BN [P-6m2], two-dimensional (2D) nanosheet, 1-layer-thick film | r2SCAN meta-GGA | ionisation energy: 6.1 eV
(100) Mg2SnSiN4 surface [I-4], 4.7 Å thick film | DFT-LDA | ionisation energy: 4.8 eV
(11-20) In2Ga2AlSb5 surface [R3m], 9.0 Å thick film | HSE06 hybrid DFT | ionisation energy: 5.0 eV
WMoSe4 [Pmmn], two-dimensional (2D) nanosheet, 1-layer-thick film | HSE06@PBE | ionisation energy: 5.3 eV
(100) BiSbSe3 surface [Pnma], 11.6 Å thick film | r2SCAN meta-GGA | ionisation energy: 5.5 eV
(10-10) Al5GaN6 surface [P31m], 9.4 Å thick film | HSE06@PBE | ionisation energy: 6.8 eV
(010) Pb5S4Te surface [C2/m], 8.6 Å thick film | r2SCAN meta-GGA | ionisation energy: 4.9 eV
BiSbSeTe2 [R3m], sheet, 3 layers | PBE+D3 (remark: doubtful) | ionisation energy: 4.8 eV